Calculated properties

## copper (Cu) in Fm-3m, (111) cleavage through a layer of substitutional In on Cu sites, 9.04 In atoms/nm² (1 per 2 primitive surface cells), charge-neutral supercell, cleaved between atomic layers 2.06 Å apart
r2SCAN results
remark: not checked against measurements
change in unrelaxed cleavage energy per In atom with respect to the pristine crystal: -0.94 eV
critical cleavage stress σ_c for rigid separation: 12.7 GPa
peak traction change Δσ_max/σ_max,0 relative to the pure crystal: -43.0 %